DFT results

Calculations on gaseous Ti(CH2tBu)Cl3⁻ (doublet, anion of: trichloro(neopentyl)titanium) with ωB97X-D3(BJ) yield an E_ZPE of 4.136 eV.
With HSE06 ΔSCF on r2SCAN+rVV10 geometries, we obtain for a surface O atom (bonded to 2 Hf, and to Ga of the adsorbate; 0.7 Å below the adsorbate-free surface's top heavy atom) beside the adsorbed product of the step O-GaEt2* + H2O → O-GaEt(OH)* + C2H6 (earlier: GaEt3 binds at O-H and loses Et as C2H6) on hydroxylated monoclinic HfO2(-111), with 2.3 terminal OH and 2.3 bridging OH per nm² (coverage 0.76 per nm²) (remark: its lab check passed, but had no case like this; the product may have lower forms) a binding energy E_b of the oxygen 1s level with respect to the vacuum level of the surface without adsorbates (calibrated to one measured line) of 535.13 eV and an O 1s chemical shift referenced to the substrate's own O 1s line of -0.07 eV.
With harmonic transition-state theory on rev-vdW-DF2, we obtain for the reaction H2* + Cl* → HCl* + H* on Al-terminated Al3Ta(110) precovered with 8.6 Cl per nm² (1.4 nm² cell) (remark: this method missed its lab check on clean surfaces' barriers; the surface itself rearranges; an adsorbed state may be short-lived; the layer has a lower arrangement that the search missed; may include a further rebuilding of the surface) a log10 k_fwd (s⁻¹ per site, unit coverages) at 200 °C of -9.0, a log10 k_fwd (s⁻¹ per site, unit coverages) at 300 °C of -5.8 and a log10 k_fwd (s⁻¹ per site, unit coverages) at 400 °C of -3.6.
With transition-state theory on r2SCAN+rVV10, we obtain for a single In adatom on uncoated TaC(100) (remark: this method missed its lab check on barriers) a site-to-site jump frequency per path along the easiest direction at 25 °C of 4.8e+08 s⁻¹, a site-to-site jump frequency per path along the easiest direction at 100 °C of 2.1e+09 s⁻¹, a site-to-site jump frequency per path along the easiest direction at 250 °C of 1.2e+10 s⁻¹ and a site-to-site jump frequency per path along the easiest direction at 400 °C of 3e+10 s⁻¹.
Calculations on the gas-phase protolysis HfI4 + CH3SH → Hf(CH3S)I3 + HI with PW6B95-D3(BJ)//ωB97X-D3(BJ) (remark: the same calculation in ωB97M-V missed its lab check on activation energies) yield an enthalpy of activation at 298 K (singlet pathway, from separated reactants) of 53.5 kJ mol⁻¹.
Calculations on a gain peak (mostly the S-H stretch of weakly hydrogen-bonded SH bonded to Ge) in the infrared difference spectrum (after less before, reacting groups only, field normal to the surface, 20 cm-1 line width) of the step S-H* + SiMe3(NMe2) → S-SiMe3* + HNMe2 on Ge(100)-2×1 saturated with one SH and one H per dimer (SH groups aligned on one side of the row) (1.3 nm² cell) with r2SCAN+rVV10 (remark: the product may have lower forms) yield a harm. freq. of 2531 1/cm.
Calculations on interstitial Br in Ni3Al (space group Pm-3m) (most stable site, Br next to 6 Ni, host Ni displaced off the lattice sites) with DFT-r2SCAN (remark: run without spin, though r2SCAN would give the crystal moments; rough, from a coarse k-mesh) yield a relaxation volume ΔV_rel of 28.5 Å³.
With rev-vdW-DF2, we obtain for Cu(P(CH3)3)(acac) adsorbed on Al-terminated θ-CuAl2(001) precovered with 15.9 Al per nm² (1.83 nm² cell, acac: acetylacetonate) (remark: an adsorbed state may be short-lived) a Cu–P bond distance in the adsorbate of 2.28 angstrom and a maximum C-P bond length within the adsorbate of 1.84 angstrom.